DFT results

Crystal	Symmetry	Case	Theory	Remark	Result
Sr2AsI	R-3m	-	EV93	-	calculated bandgap 1.9 eV
InAlTe3	Cc	(010) face, 19.3 Å film	N12-SX	-	E_vac − E_VBM 5.3 eV
PdAl2	Pnma	Ge_{Al} (10-fold site), 1 in 16	GGA-PBEsol	-	energy of substitution 0.7 eV
WCoPt	Imm2	(010) face, 9.2 Å film	LDA+SOC	doubtful: it includes the strain energy of another functional's geometry	surface energy per unit area 3.7 J m⁻²
ordered W0.25Mo0.75Se2	Cm	-	r²SCAN+D3(BJ)	doubtful: it includes the strain energy of another functional's geometry	formation energy from the elements -0.7 eV atom⁻¹
LaPd4Ge2	P42/mnm	-	PET-OMat-S (machine-learned potential)	-	compression modulus 121 GPa
NbNi2	I4/mmm	-	MACE-MPA-0 (machine-learned potential)	-	C44 99.65 GPa; Voigt-Reuss-Hill Poisson ratio ν_VRH 0.325
Ba2AgSbO6	I4/m	(100) face, 8.4 Å film	r²SCAN	-	electron affinity 5.4 eV